Crystal, System, Theory, Remark, Result
step in which adsorbed CH3C(CH2)CHC(CH3)CH2O and adsorbed O react to give adsorbed CH3C(CH)CHC(CH3)CH2O and adsorbed OH on Ru(10-11), -, non-spin-polarized r2SCAN+rVV10//rev-vdW-DF2, the same calculation in rev-vdW-DF2 missed its lab check; these minima needn't be the lowest, forward barrier from the local minimum just before the transition state 1.468 eV; reverse barrier from the local minimum just after the transition state 1.054 eV
gas-phase ligand exchange between TiI4 and Zn(C2H5)2 to form Ti(C2H5)I3 and Zn(C2H5)I, -, transition-state theory with Eckart tunneling on r2SCAN-D4//ωB97X-D3(BJ), "not checked against measurements; part of the path wasn't followed, so the barrier may be higher; overstated, as the saddle lies below the reactants", "log10 of the rate constant in cm³ molecule⁻¹ s⁻¹ (100 °C, high-pressure limit) -15.4; log10 of the rate constant in cm³ molecule⁻¹ s⁻¹ (200 °C, high-pressure limit) -15.4; log10 of the rate constant in cm³ molecule⁻¹ s⁻¹ (300 °C, high-pressure limit) -15.4; log10 of the rate constant in cm³ molecule⁻¹ s⁻¹ (400 °C, high-pressure limit) -15.3"
third transition state in the aqueous cleavage of the Si-O bond of SiF3-OSi(NH2)3 (a cluster model of silicon oxynitride) by acid hydrolysis with H3O⁺, "3 further explicit waters, etchant at 1 mol/L, associative path; at this point: H transfer", B3LYP-D4/C-PCM, -, Si-O distance (bond to the leaving group) 1.896 Å; magnitude of the imaginary frequency 332 cm-1
"Si-doped InGaZnO4 (R3m, 11.1% of Zn sites substituted, 1.4×10²¹ cm⁻³)", "crystalline, Ga and Zn in distinct layers, ordered neutral dopants, lattice constants fixed at pristine r2SCAN values, SOC neglected", LAK on r2SCAN geometries, not checked against measurements, number of free electrons per dopant 2
amorphous In-Ga-Zn-O (In:Ga:Zn = 5:1:3), "Zn atom (neighbours O at 1.95, 1.98, 2.00 and 2.01 Å; H at 1.79 Å; nearest metal Ga at 2.84 Å; 1.79 Å from the defect) at interstitial H (charge 0; as H on metal; nearest metals Zn at 1.8 Å, In at 2.0 Å, In at 2.7 Å, Zn at 2.9 Å and Zn at 3.6 Å)", HSE06 on r2SCAN geometries, a learned potential made the glass; the structure isn't a minimum in HSE06; this form is never the stable one in HSE06, net s spin on the atom (in its PAW sphere) -0.012 electrons; net p spin on the atom (in its PAW sphere) -0.006 electrons; net d spin on the atom (in its PAW sphere) 0.068 electrons
gas-phase reaction Al(N(CH3)2)2Cp → AlCp + CH3N(CH3)N(CH3)CH3, -, PBE0-D3(BJ), not checked against measurements, reaction enthalpy at 298 K 257.4 kJ/mol; reaction entropy at 298 K and 1 bar 143 J/(mol K)
antipolar Pbca phase of HfO2 with 6.25% cation-site Nb and 3.12% anion-site N substitution, "unstressed, disorder represented by a single Hf30Nb2O62N2 quasirandom cell", HSE06 on r2SCAN+rVV10 geometries, not checked against measurements, highest filled level relative to the polar Pca21 phase's (aligned at the anions) 0.13 eV; lowest empty level relative to the polar Pca21 phase's (aligned at the anions) -0.10 eV
interstitial O at the coincidence interface of tetragonal MoSi2(110) with Ru(0001), "interfacial solute density of one atom per 1.24 nm², 7:19 surface cells in coincidence at 4.2°, ruthenium layer strained by 1.6% and 1.3%", r2SCAN, "not checked against measurements; an idealized interface, with no sites tried inside the Ru; the conductor would break within itself first", free-surface segregation energy from an interstitial site in bulk MoSi2 (negative if bound) (solute on the Ru fracture surface) -4.44 eV